Computed values

| Formula | Space group | Method | Remark | ΔH_mix relative to VB (Fm-3m) and NbB (Fm-3m) [meV atom⁻¹] |
|---|---|---|---|---|
| tetragonal B3NbV2 | I4/mmm, no. 139 | PBEsol | doubtful: it includes the strain energy of another functional's geometry | 70.10 |
| tetragonal B3Nb2V | I4/mmm, no. 139 | PBEsol | doubtful: it includes the strain energy of another functional's geometry | 63.28 |